crystal  symmetry  system  functional  work function φ [eV]
TaWSe4  C2/m  free-standing 2D crystal, 2 layers  PBE+D3(BJ)  5.3